r2SCAN+D3(BJ)+SOC predicts that Nb₄SnAuC₂ (niobium tin gold carbide) [C2/m] has a density of electronic states g(E) within roughly 0.4 eV on either side of the Fermi level of 0.382 states/eV per atom.